DFT results

compound & symmetry & functional & remark & B/G & longitudinal wave velocity [km s⁻¹] & shear-wave speed cs [km s⁻¹] & mean acoustic wave velocity [km s⁻¹] & Debye temperature (ΘD) [K] & minimum lattice thermal conductivity κ_min [W/m-K] \\
\hline
Cs2KSmCl6 & Fm-3m & r2SCAN+rVV10 & - & 2.33 & 3.18 & 1.66 & 1.86 & 169 & 0.34 \\
V6PdPt & Pm-3 & r2SCAN & metallic, and in good metals electrons carry most of the heat & 1.93 & 6.02 & 3.33 & 3.71 & 461 & 1.2 \\
FePd4Cu3 & P4/mmm & r2SCAN & metallic, and in good metals electrons carry most of the heat & 3.38 & 4.85 & 2.23 & 2.52 & 316 & 0.92 \\
ScCoPdGa & F-43m & r2SCAN & metallic, and in good metals electrons carry most of the heat & 2.20 & 5.24 & 2.79 & 3.11 & 377 & 1.0 \\
MnSn2(BO3)2 & C2/m & r2SCAN+U+rVV10 & - & 1.86 & 3.64 & 2.04 & 2.27 & 286 & 0.77 \\
Ag2In2SiSe6 & Cc & r2SCAN+rVV10 & - & 2.15 & 3.26 & 1.75 & 1.95 & 197 & 0.43 \\
V2S & P4/nmm & r2SCAN+rVV10 & metallic, and in good metals electrons carry most of the heat & 1.29 & 5.61 & 3.46 & 3.82 & 469 & 1.2 \\
V4Mn5Zn & P4/mmm & r2SCAN & metallic, and in good metals electrons carry most of the heat & 1.23 & 5.53 & 3.45 & 3.80 & 474 & 1.2 \\
HfZrAs2S2 & Imm2 & r2SCAN & metallic, and in good metals electrons carry most of the heat & 1.52 & 5.43 & 3.22 & 3.56 & 397 & 0.92 \\
MgIn2Se2S2 & R-3m & r2SCAN+rVV10 & - & 2.12 & 3.59 & 1.94 & 2.16 & 219 & 0.48 \\
C24H18BrCo2KO8 & P-1 & r2SCAN+rVV10 & - & 2.24 & 3.71 & 1.96 & 2.19 & 303 & 0.91 \\
Ti5In2Sb & I4/mmm & r2SCAN & metallic, and in good metals electrons carry most of the heat & 1.76 & 5.54 & 3.15 & 3.51 & 396 & 0.95 \\
Sr3Sn2N2 & I4/mmm & r2SCAN & metallic, and in good metals electrons carry most of the heat & 1.47 & 4.43 & 2.65 & 2.93 & 304 & 0.66 \\
Ti2VPd & P4/mmm & r2SCAN & metallic, and in good metals electrons carry most of the heat & 2.59 & 5.57 & 2.81 & 3.15 & 377 & 1.0 \\
NdScSi & I4/mmm & r2SCAN & metallic, and in good metals electrons carry most of the heat & 1.47 & 5.28 & 3.15 & 3.49 & 357 & 0.76 \\
ScFeIr & Imma & r2SCAN & metallic, and in good metals electrons carry most of the heat & 2.20 & 5.15 & 2.74 & 3.06 & 364 & 0.95 \\